DFT results

With r2SCAN meta-GGA, we obtain for an In atom (bonded to 5 O; 3.88 Å from the defect) at an O vacancy (charge 0; the missing O was bonded to 1 Ga and 3 Zn; nearest metals Zn at 1.7 Å, Zn at 1.8 Å, Ga at 1.8 Å, Zn at 2.6 Å and In at 3.4 Å) in amorphous InGaZnO4 (remark: such values missed their lab check, which had only other elements; a learned potential made the glass) a QCC C_Q for In-115 of 256 MHz and an EFG asymmetry parameter η of 0.22.